First-principles data

- Ca<sub>3</sub>SnSe<sub>4</sub> [No. 123], (110) facet, film thickness 8.8 Å: HSE06 electron affinity 2.86 eV
- NaAuSe<sub>2</sub> [No. 14], (100) facet, film thickness 13.6 Å: r²SCAN electron affinity 4.36 eV
- RbPtO<sub>6</sub>I [No. 149], (11-20) facet, film thickness 7.8 Å: HSE06 electron affinity 4.78 eV
- dipotassium hexafluorozirconate [No. 15], (110) facet, film thickness 11.3 Å: LDA electron affinity 1.53 eV
- CoC4N2H4Cl2, P substituting for C in a sheet, 1 in 8: PBEsol (remark: doubtful) electron affinity 4.48 eV
- SrCa<sub>2</sub>Te<sub>3</sub> [No. 71], (010) facet, film thickness 9.6 Å: HSE03 electron affinity 2.49 eV
- CdPbO<sub>3</sub> [No. 148], (10-11) facet, film thickness 9.3 Å: LAK electron affinity 5.96 eV
- Cs2Sb [Pnma], (100) surface, 16.0 Å film: HISS electron affinity 1.05 eV
- BaHfAs<sub>2</sub> [No. 194], (11-20) facet, film thickness 8.0 Å: PBEsol electron affinity 3.19 eV
- LuH<sub>2</sub>Br, neutral bromine monovacancy (V<sub>Br</sub>) in a sheet, 32-atom supercell: r²SCAN electron affinity 3.48 eV
- AgBSe2, sheet: mBEEF electron affinity 4.09 eV
- RbSnInCl<sub>6</sub> [No. 149], (11-20) facet, film thickness 3.5 Å: HSE06 electron affinity 3.51 eV
- Tl<sub>4</sub>ZrTe<sub>4</sub> [No. 12], (110) facet, film thickness 4.0 Å: r²SCAN electron affinity 3.76 eV
- CuInO<sub>3</sub> [No. 160], (11-20) facet, film thickness 6.8 Å: HSE06 electron affinity 5.59 eV
- ScZrTaO6 [P42nm], (100) surface, 4.8 Å film: HISS+SOC electron affinity 3.20 eV
- CaPS<sub>3</sub> [No. 148], isolated sheet, 1-layer slab: HSE06+D3 electron affinity 3.55 eV
- ordered AlP<sub>0.4</sub>As<sub>0.6</sub> [No. 5], (100) facet, film thickness 8.8 Å: vdW-DF-cx electron affinity 4.65 eV
- BaCu<sub>2</sub>HfSe<sub>4</sub> [No. 23], (001) facet, film thickness 8.5 Å: HSE06 electron affinity 2.96 eV
- YSeO3F [P21/c], (001) surface, 3.5 Å film: LDA electron affinity 2.91 eV
- ZnPS<sub>3</sub>, cadmium atom occupying a zinc lattice site (Cd<sub>Zn</sub>) in a sheet, 1 in every 6 substituted: PBEsol electron affinity 3.70 eV
- NaClF2 [R-3m], (10-10) surface, 7.5 Å film: HSE06 electron affinity 4.06 eV
- In<sub>2</sub>GaAsSb<sub>2</sub> [No. 119], (100) facet, film thickness 4.4 Å: r²SCAN electron affinity 3.88 eV
- CsVI<sub>3</sub> [No. 194], (10-10) facet, film thickness 6.9 Å: HSE12 (remark: not the ground state) electron affinity 1.36 eV
- K<sub>2</sub>S<sub>2</sub>O<sub>5</sub> [No. 11], (010) facet, film thickness 12.3 Å: HSE06 electron affinity 1.82 eV